compound & symmetry & case & theory & result & observed \\
\hline
ε-zirconium dihydride & - & at 10 GPa & PET-OMAD-S (machine-learned potential) & shear modulus (Hill average) 35.60 GPa; Young's modulus (Hill average) 99.68 GPa; elastic constant C11 247.0 GPa; elastic constant C12 131.8 GPa; elastic constant C13 143.1 GPa; elastic constant C33 182.7 GPa & - \\
ordered Hg0.5Zn0.5S0.5Te0.5 & No. 160 & - & PBEsol & shear modulus (Hill average) 20.45 GPa; Young's modulus (Hill average) 54.55 GPa; elastic constant C11 86.96 GPa; elastic constant C12 39.98 GPa; elastic constant C13 35.50 GPa; elastic constant C33 96.92 GPa & - \\
Be5Pd & No. 216 & - & PET-OMAD-S (machine-learned potential) & shear modulus (Hill average) 120.3 GPa; Young's modulus (Hill average) 283.1 GPa; elastic constant C11 311.8 GPa; elastic constant C12 62.67 GPa; elastic constant C44 117.6 GPa; Poisson's ratio (Hill average) 0.176 & - \\
powellite (calcium molybdate) & - & - & PBEsol & shear modulus (Hill average) 36.53 GPa; Young's modulus (Hill average) 95.44 GPa; elastic constant C11 144.5 GPa; elastic constant C12 65.42 GPa; elastic constant C13 49.21 GPa & shear modulus 40 GPa (tetragonal, single crystal, 298 K, Hill average of single-crystal constants, adiabatic, ultrasonic pulse), Young's modulus 103 GPa, C11 144 GPa (single crystal, 293 K), C12 64.8 GPa (single crystal, 293 K), C13 44.8 GPa (single crystal, 293 K) \\